formula & symmetry & case & method & remark & result \\
\hline
monoclinic Ga$_2$O$_3$ & - & N substituting for O (NO), 3-coordinated O site shared by two Ga tetrahedra, net charge -1, phonon–carrier scattering omitted, N$_{defect}$ = 1×10^20 cm^-3 & PBEsol (partly with r2SCAN force constants) + T-matrix and Boltzmann transport & the same calculation in r2SCAN missed its lab check on dopants that give free carriers; the defect's scattering is probably a little low & average defect scattering rate of 1.5 THz phonons from the force-constant difference alone 0.28 ns⁻¹; average defect scattering rate of 2 THz phonons from the force-constant difference alone 1.5 ns⁻¹; average defect scattering rate of 3 THz phonons from the force-constant difference alone 4.8 ns⁻¹; average defect scattering rate of 4 THz phonons from the force-constant difference alone 22 ns⁻¹; average defect scattering rate of 6 THz phonons from the force-constant difference alone 28 ns⁻¹ \\
3C-SiC & F-43m & Cd substituting for Si (CdSi), net charge -2 per defect, number density 1 x 10^20/cm^3, scattering by free charge carriers excluded & PBEsol (partly with r2SCAN force constants) + T-matrix and Boltzmann transport & the same calculation in r2SCAN missed its lab check on dopants that give free carriers; the defect's scattering is probably a little low; from a small supercell, whose images affect the defect strongly & average defect scattering rate of 2 THz phonons from the force-constant difference alone 0.068 ns⁻¹; average defect scattering rate of 3 THz phonons from the force-constant difference alone 0.36 ns⁻¹; average defect scattering rate of 4 THz phonons from the force-constant difference alone 1.6 ns⁻¹; average defect scattering rate of 6 THz phonons from the force-constant difference alone 35 ns⁻¹; average defect scattering rate of 8 THz phonons from the force-constant difference alone 130 ns⁻¹; average defect scattering rate of 12 THz phonons from the force-constant difference alone 75 ns⁻¹ \\